{"formula": "bare TiN(100) vs. a-Al₂O₃, σ(OH) = 7.2 nm⁻²", "case": "initial uptake of bis(ethylbenzene)molybdenum after the inhibitor aniline (100 Pa; a layer with a one-molecule gap in each cell wherever it stays), p_precursor = 10 Pa", "xc": "transition-state theory on r2SCAN+rVV10 (no better than guessing on published processes)", "remark": "this method missed its lab check on sticking probabilities; first steps on ideal surfaces, not a film's selectivity; one patch of a glass that a learned potential made; the slab has a lower form; this approach missed its lab check on selectivity; uptake on TiN(100) is rough", "log10 of the uptake rate on TiN(100) over that on Al2O3 (150 °C)": -6.0}